{"compound": "InGaPBi", "space_group": "Pmm2", "method": "DFT-LDA", "density of states within about 0.2 eV of the Fermi energy [states/eV per atom]": 0.079}
{"compound": "FeSi", "space_group": "P63/mmc", "system": "started as NiAs type", "method": "DFT (PBE)", "density of states within about 0.2 eV of the Fermi energy [states/eV per atom]": 0.843, "avg. Fermi velocity vF [10⁵ m/s]": 3.173, "spin polarisation of the electronic states near the Fermi level [%]": 11.59}
{"compound": "TiSnSe4", "system": "sheet, +1.2% biaxial strain in its plane", "method": "LDA (VWN)", "remark": "doubtful", "density of states within about 0.2 eV of the Fermi energy [states/eV per atom]": 0.245}
{"compound": "Sr2RuSnO6", "space_group": "I4/m", "method": "DFT (PBEsol)", "density of states within about 0.2 eV of the Fermi energy [states/eV per atom]": 0.489, "spin polarisation of the electronic states near the Fermi level [%]": -99.73}
{"compound": "TiNbO4", "space_group": "I-4m2", "method": "DFT (PBE)", "density of states within about 0.2 eV of the Fermi energy [states/eV per atom]": 0.588, "spin polarisation of the electronic states near the Fermi level [%]": 73.46, "maximum local spin moment [Bohr magnetons]": 0.460}
{"compound": "B2 MgTl", "system": "+0.75% biaxial strain in the (001) plane", "method": "DFT (PBEsol)", "density of states within about 0.2 eV of the Fermi energy [states/eV per atom]": 0.383, "avg. Fermi velocity vF [10⁵ m/s]": 12.91, "total energy per atom referenced to zero strain [meV/atom]": 0.615, "average of the two in-plane principal stresses (tension taken as positive) [GPa]": 0.519}
{"compound": "Cd2Au", "space_group": "I4/mcm", "method": "DFT (PBE)", "density of states within about 0.2 eV of the Fermi energy [states/eV per atom]": 0.340}
{"compound": "Mg3CuCl8", "system": "sheet, +1.6% biaxial strain in its plane", "method": "DFT (PBE)", "density of states within about 0.2 eV of the Fermi energy [states/eV per atom]": 0.367, "spin polarisation of the electronic states near the Fermi level [%]": -98.32, "maximum local spin moment [Bohr magnetons]": 0.526, "total energy per atom referenced to zero strain [meV/atom]": 2.343, "average in-plane stress (tensile positive) [N/m]": 0.719}
{"compound": "Hf2N", "space_group": "P42/mnm", "system": "+3% uniaxial strain along [001], other dimensions held", "method": "r2SCAN meta-GGA", "density of states within about 0.2 eV of the Fermi energy [states/eV per atom]": 0.424}
{"compound": "ZnPtAs2", "space_group": "R3m", "method": "optB88-vdW", "density of states within about 0.2 eV of the Fermi energy [states/eV per atom]": 0.540, "avg. Fermi velocity vF [10⁵ m/s]": 5.573}
{"compound": "Hf2Zr2AuCu", "space_group": "C2/m", "system": "-4.5% biaxial strain in the (010) plane", "method": "DFT-LDA", "density of states within about 0.2 eV of the Fermi energy [states/eV per atom]": 0.637}
{"compound": "SiGe", "space_group": "P63/mmc", "method": "PW91", "density of states within about 0.2 eV of the Fermi energy [states/eV per atom]": 0.373, "avg. Fermi velocity vF [10⁵ m/s]": 11.35, "energy per atom referenced to the Cm structure [meV/atom]": 324.0}
{"compound": "Ta2MoRu3Si3", "space_group": "Amm2", "system": "on the lattice of Zr2MoRu3Si3", "method": "DFT (PBEsol)", "remark": "doubtful: the average over energy may be far from the value at the Fermi level itself, and can even change the other way", "density of states within about 0.2 eV of the Fermi energy [states/eV per atom]": 0.731}
{"compound": "Zr2S2SeTe", "system": "sheet, on the lattice of Mo2S2SeTe", "method": "DFT-LDA", "density of states within about 0.2 eV of the Fermi energy [states/eV per atom]": 0.810}
{"compound": "Cu2OSe", "space_group": "P-4m2", "system": "-1.6% biaxial strain in the (001) plane", "method": "DFT (PBE)", "density of states within about 0.2 eV of the Fermi energy [states/eV per atom]": 0.437, "avg. Fermi velocity vF [10⁵ m/s]": 4.564, "total energy per atom referenced to zero strain [meV/atom]": 2.733, "average of the two in-plane principal stresses (tension taken as positive) [GPa]": -1.657}
{"compound": "RuPb2", "space_group": "P42/mnm", "method": "DFT (PBEsol)", "remark": "doubtful", "density of states within about 0.2 eV of the Fermi energy [states/eV per atom]": 0.366}
{"compound": "CuSnO2", "space_group": "P4mm", "system": "-1% biaxial strain in the (001) plane", "method": "optB88-vdW", "remark": "doubtful", "density of states within about 0.2 eV of the Fermi energy [states/eV per atom]": 0.252}
{"compound": "CuAl2-type Zr2Rh", "system": "-2.25% biaxial strain in the (001) plane, other dimensions held", "method": "DFT-LDA", "density of states within about 0.2 eV of the Fermi energy [states/eV per atom]": 1.280}
{"compound": "PbGeCTe", "space_group": "P3m1", "method": "DFT-LDA", "density of states within about 0.2 eV of the Fermi energy [states/eV per atom]": 0.231, "avg. Fermi velocity vF [10⁵ m/s]": 12.53}
{"compound": "PbCdSSe", "space_group": "P4/mmm", "method": "DFT-LDA", "density of states within about 0.2 eV of the Fermi energy [states/eV per atom]": 0.168, "avg. Fermi velocity vF [10⁵ m/s]": 6.498}
{"compound": "TiLi2Al", "space_group": "Fm-3m", "method": "r2SCAN meta-GGA", "density of states within about 0.2 eV of the Fermi energy [states/eV per atom]": 0.548, "avg. Fermi velocity vF [10⁵ m/s]": 3.569}
{"compound": "HfTlAlP2", "space_group": "P-4m2", "system": "on the lattice of HfTlAlAs2", "method": "DFT (PBE)", "remark": "doubtful: the k-mesh, or the interpolation on it, may be too coarse", "density of states within about 0.2 eV of the Fermi energy [states/eV per atom]": 0.711}
{"compound": "cubic VC", "method": "DFT (PBEsol)", "density of states within about 0.2 eV of the Fermi energy [states/eV per atom]": 0.551, "avg. Fermi velocity vF [10⁵ m/s]": 4.759}
{"compound": "TaMoSe3Te", "space_group": "P3m1", "method": "r²SCAN+rVV10", "density of states within about 0.2 eV of the Fermi energy [states/eV per atom]": 0.444}
{"compound": "CdGeH3F3", "space_group": "Pmmm", "system": "on the lattice of CdSnH3F3", "method": "DFT (PBE)", "density of states within about 0.2 eV of the Fermi energy [states/eV per atom]": 0.117}
{"compound": "W2IrNi", "space_group": "Pmmm", "method": "r2SCAN meta-GGA", "density of states within about 0.2 eV of the Fermi energy [states/eV per atom]": 0.650, "avg. Fermi velocity vF [10⁵ m/s]": 4.069}
{"compound": "Mg2Sn3O5", "space_group": "I-4m2", "system": "on the lattice of Mg2Zn3O5", "method": "SCAN", "density of states within about 0.2 eV of the Fermi energy [states/eV per atom]": 0.218}
{"compound": "TiNb2CN2", "space_group": "I4mm", "system": "+6.75% shear strain between [001] and [100]", "method": "WC", "density of states within about 0.2 eV of the Fermi energy [states/eV per atom]": 0.411}
{"compound": "ZrTaSiGe", "space_group": "Pmm2", "system": "at 16 GPa", "method": "AM05", "density of states within about 0.2 eV of the Fermi energy [states/eV per atom]": 0.424}
{"compound": "Pb2BiNbO6", "space_group": "P4/mmm", "method": "DFT (PBE)", "density of states within about 0.2 eV of the Fermi energy [states/eV per atom]": 0.184}
{"compound": "Si3CGe2", "space_group": "Imm2", "system": "+3% biaxial strain in the (001) plane", "method": "DFT (PBE)", "density of states within about 0.2 eV of the Fermi energy [states/eV per atom]": 0.077}
{"compound": "RbFePBr", "space_group": "Cc", "method": "DFT (PBEsol)", "remark": "doubtful", "density of states within about 0.2 eV of the Fermi energy [states/eV per atom]": 0.644}